{"compound": "trigonal Al2AsP", "space_group": "P3m1, #156", "system": "-1.5% biaxial strain parallel to (10-10)", "method": "PBE+D3", "atomic volume [Å³/atom]": 21.4}
{"compound": "Ba3TiO5", "space_group": "I4/mcm", "method": "GGA-PBE", "atomic volume [Å³/atom]": 18.2}